α-cristobalite SiO2(101) with 4.9 single silanols per nm², band of the bend of OH bonded to Hf and Si (mixed with the Si-O stretch of OH bonded to Si; bend of OH bonded to Si; the higher in wavenumber of 2 such; 2 modes per cell) at the reacting site before the step Hf-O-H* + InMe3 → Hf-O-InMe2* + CH4 (earlier: HfCl4 binds at O-H and loses Cl as HCl, then H2O replaces the grafted group's Cl with OH, releasing HCl (three times)), 1.6 nm² cell by rev-vdW-DF2 (remark: such values missed their lab check in r2SCAN+rVV10) → ω_harm (intensity-weighted mean) 980 cm-1